* PbGaAlSe4 in P4/nbm, on the lattice of PbGaAlS4: revTPSS calculated minimum direct band gap 1.716 eV
* ordered Sr₂AsBr₀.₅I₀.₅ in R3̄m, #166: r2SCAN calculated minimum direct band gap 1.944 eV